non-crystalline In–Ga–Zn oxide with [In]:[Ga]:[Zn] = 3:2:1, Ga atom (bonded to 4 O; 3.93 Å from the defect) at interstitial H (charge -1; as H on metal; nearest metals Ga at 1.5 Å, In at 2.3 Å, Ga at 3.4 Å, Ga at 3.7 Å and Zn at 3.8 Å) by DFT (r2SCAN) (remark: such values missed their lab check; a learned potential made the glass; usually not the lowest form at this charge; includes a lasting rearrangement of the glass) → ⁷¹Ga quadrupolar coupling constant C_Q 13.8 MHz, electric-field-gradient (EFG) asymmetry η 0.59
a-GaZnO (Ga:Zn = 1:1), Ga atom (bonded to 4 O; 3.97 Å from the defect) at interstitial H (charge +1; as a hydroxyl; nearest metals Ga at 2.4 Å, Zn at 2.6 Å, Zn at 2.6 Å, Ga at 2.6 Å and Zn at 2.7 Å) by LAK on r²SCAN geometries (remark: such values missed their lab check; a learned potential made the glass) → ⁷¹Ga quadrupolar coupling constant C_Q -6.0 MHz
non-crystalline In–Ga–Zn oxide with [In]:[Ga]:[Zn] = 1:4:1, Ga atom (bonded to 4 O; 3.94 Å from the defect) at interstitial H (charge +1; as a hydroxyl; nearest metals Ga at 2.4 Å, In at 2.7 Å, Ga at 3.0 Å, Zn at 3.1 Å and Ga at 3.4 Å) by HSE06 on r²SCAN geometries (remark: such values missed their lab check; a learned potential made the glass) → ⁷¹Ga quadrupolar coupling constant C_Q 17.8 MHz
a-GaZnO (Ga:Zn = 2:1), Ga atom (bonded to 4 O; to 5 O without the defect; 3.75 Å from the defect) at an O vacancy holding two H (charge 0; as two H on metals; the missing O was bonded to 2 Ga and 1 Zn; nearest metals Ga at 1.7 Å, Zn at 1.8 Å, Ga at 2.1 Å, Ga at 3.0 Å and Ga at 3.3 Å) by HSE06 on r²SCAN geometries (remark: such values missed their lab check; a learned potential made the glass) → ⁷¹Ga quadrupolar coupling constant C_Q 19.1 MHz
a-InGaO (In:Ga = 1:5), Ga atom (with a share of the trapped electrons; neighbours O at 1.89, 2.05 and 2.08 Å; H at 2.08 Å; nearest metal Ga at 2.77 Å; 1.44 Å from the defect) at an O vacancy holding one H (charge -1; as H on metal; the missing O was bonded to 4 Ga; nearest metals Ga at 1.4 Å, Ga at 1.8 Å, Ga at 2.3 Å, Ga at 2.5 Å and Ga at 3.3 Å) by HSE06 on r²SCAN geometries (remark: such values missed their lab check; a learned potential made the glass; it may ionize in a larger cell; metals trap two of the electrons, and in HSE06 such forms are almost never as stable as charge +1) → ⁷¹Ga quadrupolar coupling constant C_Q -29.5 MHz, electric-field-gradient (EFG) asymmetry η 0.76
a-GaZnO (Ga:Zn = 5:1), Ga atom (bonded to 4 O; 2.95 Å from the defect) at interstitial H (charge -1; as H on metal; nearest metals Ga at 1.6 Å, Ga at 1.7 Å, Ga at 2.8 Å, Ga at 3.0 Å and Ga at 3.1 Å) by DFT (r2SCAN) (remark: such values missed their lab check; a learned potential made the glass; usually not the lowest form at this charge; the sign means little, as η is near 1) → ⁷¹Ga quadrupolar coupling constant C_Q -10.0 MHz, electric-field-gradient (EFG) asymmetry η 0.96
non-crystalline In–Ga–Zn oxide with [In]:[Ga]:[Zn] = 2:3:1, Ga atom (bonded to 5 O at 1.83 to 2.04 Å), quenched sample no. 5, free of defects by r²SCAN with semicore states (remark: such values missed their lab check; a learned potential made the glass) → ⁷¹Ga quadrupolar coupling constant C_Q -14.1 MHz
amorphous Ga2O3 (a-Ga2O3), Ga atom (bonded to 4 O; 3.93 Å from the defect) at an O vacancy with one H 2.6 Å away (charge -1; as H on metal; the missing O was bonded to 4 Ga; the metals nearest to the vacant site are Ga at 1.5 Å, Ga at 1.8 Å, Ga at 2.3 Å, Ga at 2.3 Å and Ga at 3.3 Å) by HSE06 on r²SCAN geometries (remark: such values missed their lab check; a learned potential made the glass; metals trap two of the electrons; the sign means little, as η is near 1) → ⁷¹Ga quadrupolar coupling constant C_Q -18.1 MHz
a-InGaO (In:Ga = 1:2), Ga atom (bonded to 4 O at 1.79 to 1.93 Å), quenched sample no. 6, free of defects by r²SCAN with semicore states (remark: such values missed their lab check; a learned potential made the glass) → ⁷¹Ga quadrupolar coupling constant C_Q 26.6 MHz
amorphous In-Ga-Zn oxide (In:Ga:Zn = 2:1:2), Ga atom (bonded to 4 O at 1.81 to 1.86 Å), defect-free, quenched sample 6 by r²SCAN with semicore states (remark: such values missed their lab check; a learned potential made the glass) → ⁷¹Ga quadrupolar coupling constant C_Q -13.2 MHz
non-crystalline In–Ga–Zn oxide with [In]:[Ga]:[Zn] = 1:2:1, Ga atom (bonded to 4 O; 3.01 Å from the defect) at an O vacancy holding one H (charge +1; as H on metal; the missing O was bonded to 2 Ga and 1 Zn; nearest metals Ga at 1.6 Å, Zn at 2.6 Å, Ga at 2.7 Å, Ga at 2.9 Å and Ga at 3.1 Å) by HSE06 on r²SCAN geometries (remark: such values missed their lab check; a learned potential made the glass) → ⁷¹Ga quadrupolar coupling constant C_Q 11.6 MHz
a-InGaO (In:Ga = 2:1), Ga atom (bonded to 4 O; 2.97 Å from the defect) at an O vacancy holding two H (charge 0; as two H on metals; the missing O was bonded to 4 In; nearest metals In at 2.2 Å, In at 2.2 Å, In at 2.3 Å, In at 2.4 Å and Ga at 3.7 Å) by HSE06 on r²SCAN geometries (remark: such values missed their lab check; a learned potential made the glass) → ⁷¹Ga quadrupolar coupling constant C_Q 14.6 MHz
a-GaZnO (Ga:Zn = 1:5), Ga atom (bonded to 4 O; 3.62 Å from the defect) at an O vacancy holding one H (charge +1; as H on metal; the missing O was bonded to 2 Ga and 1 Zn; nearest metals Ga at 1.9 Å, Ga at 2.0 Å, Zn at 2.6 Å, Zn at 3.0 Å and Zn at 3.4 Å) by DFT (r2SCAN) (remark: such values missed their lab check; a learned potential made the glass) → ⁷¹Ga quadrupolar coupling constant C_Q -15.8 MHz, electric-field-gradient (EFG) asymmetry η 0.42
amorphous In-Ga-Zn oxide (In:Ga:Zn = 1:1:2), Ga atom (with a share of the trapped electrons; neighbours O at 1.86, 1.87 and 1.95 Å; nearest metal In at 2.58 Å; 2.98 Å from the defect) at interstitial H (charge -1; as a hydroxyl; nearest metals Zn at 2.5 Å, Ga at 2.5 Å, Zn at 2.6 Å, Ga at 2.7 Å and Zn at 2.8 Å) by DFT (r2SCAN) (remark: such values missed their lab check; a learned potential made the glass; metals trap two of the electrons, and in HSE06 such forms are almost never as stable as charge +1; includes a lasting rearrangement of the glass) → ⁷¹Ga quadrupolar coupling constant C_Q 18.7 MHz, electric-field-gradient (EFG) asymmetry η 0.55
a-InGaO (In:Ga = 3:1), Ga atom (bonded to 4 O; 3.00 Å from the defect) at interstitial H (charge +1; as a hydroxyl; nearest metals Ga at 2.5 Å, In at 2.5 Å, Ga at 2.7 Å, In at 2.7 Å and Ga at 3.0 Å) by LAK on r²SCAN geometries (remark: such values missed their lab check; a learned potential made the glass; includes a lasting rearrangement of the glass) → ⁷¹Ga quadrupolar coupling constant C_Q 12.3 MHz